At the MACE-MPA-0 (machine-learned potential) level, ordered In0.5Al0.5Sb (space group No. 115) (under biaxial strain of +1% in the (110) plane) shows an elastic strain energy of 1.109 meV per atom and a mean biaxial stress (tension positive) of 0.538 GPa.
According to r²SCAN+rVV10, In2Ga2SeTe3 (space group No. 42) ((100) biaxial strain, ε_∥ = +3%, ε_⊥ = 0) has a harmonic mean of the directional hole effective masses of 0.436 m_0.
At the DFT-LDA level, Ba2ZrSnO6 (space group P4/mmm) (+2.4% biaxial strain in the (001) plane) shows a mean atomic volume of 14.4 Å³ per atom.
According to DFT (PBEsol), Li2IrO3 (space group C2/m) (+2% uniaxial strain along [001]) has a magnetization M of 0.17 μB/atom.
At the SevenNet-l3i5 (machine-learned potential) level, Ni2NCl (space group No. 77) shows a formation energy from the elements of 0.15 eV/atom.
According to revPBE, α-NaAlO2 ([1-100] axis strained uniaxially by -0.5%) (remark: doubtful) has a harmonic mean of the directional hole effective masses of 1.093 m_0.
According to revTPSS, HfNbO4 (space group No. 115) (under an applied pressure of 6 GPa) has a DOS within ~0.2 eV of E_F of 0.663 states/eV per atom.
According to DFT-LDA, Co2Ni3Si10 (space group No. 166) ([0001] axis strained uniaxially by +1.5%) has a DOS within ~0.4 eV of E_F of 0.195 states/eV per atom.
At the r2SCAN meta-GGA level, Hg4SSe2Te (space group Cm) (remark: doubtful) shows a formation energy from the elements of -0.21 eV/atom.
At the r2SCAN meta-GGA level, GeC3O8 (space group C2) (+2% uniaxial strain along [100]) shows a calculated minimum direct energy gap of 5.025 eV.
At the AM05 level, CoNiO2 (space group P2/m) shows a calculated energy gap of 0.00 eV.
At the DFT (PBE) level, ordered Sn0.375Ge0.625 (space group No. 156) shows a formation energy from the elements of 0.09 eV/atom.